We ran r2SCAN on B2TiW in Amm2 and found that its cell volume per atom is 10 A^3/atom.
When BeIrSi in Pnma is calculated with r2SCAN, the TD-DFT reflectivity R at λ = 58.4 nm is 28.7 %, the TD-DFT reflectivity R at λ = 30.4 nm is 0.92 %, the TD-DFT optical penetration depth δp at λ = 58.4 nm is 8.6 nm and the TD-DFT optical penetration depth δp at λ = 30.4 nm is 22.2 nm.
When LaIO4 in Pc is calculated with r²SCAN+D4, the heat of formation is -1.9 eV atom⁻¹.
We ran r²SCAN+rVV10, for the best-conducting or the mean polarisation on Na8OF3 in R-3m and found that its energy of the first plasmon for the polarisation of highest conductivity or averaged over polarisations is 3.03 eV.
When Ge3LuNi in Cmmm is calculated with r²SCAN, from the Fermi surface, the average unscreened plasma frequency is 4.28 eV.
When BCaKN2 in I4mm is calculated with r2SCAN, the cell volume per atom is 16 A^3/atom.
We ran r²SCAN+rVV10 on HgIn2Se2 in P-3m1 and found that its cell volume per atom is 30 A^3/atom.
When AuGa8 in I4/mmm is calculated with PBEsol, the calculated E_gap is 0.0 eV.